Simulation summary

Crystal; System; Functional; Remark; Result
methylated amorphous SiO2 as a model for SiOCH, with 2.8 Si–CH3 nm⁻² and 1.4 OH nm⁻²; reaction O-H* + Mo(C6H6)2 → O-Mo(C6H6)(C6H6·H)*, 1.45 nm² supercell; HSE06-D3(BJ)//r2SCAN+rVV10; "r2SCAN+rVV10 missed its lab check on barriers; a lower path may exist; one patch of a glass that a learned potential made; the slab may have a lower form"; surface reaction barrier starting from the adsorbed state 1.63 eV
Si(100)-2×1 saturated with coadsorbed OH and H (one pair per dimer, all OH on one side of the row); reaction O-H* + SiH3(NiPr2) → O-SiH3* + HNiPr2 (first ligand exchange), 1.18 nm² supercell; HSE06-D3(BJ)//r2SCAN+rVV10 with a CCSD(T) cluster correction; r2SCAN+rVV10 missed its lab check on barriers; "E_act (adsorbed reactants → TS) 0.39 eV; energy of the activated complex with the isolated reactants taken as zero -0.30 eV; reverse barrier from the adsorbed products 0.91 eV; largest energy rise from any state to any later state along the reaction coordinate, including product desorption 0.39 eV"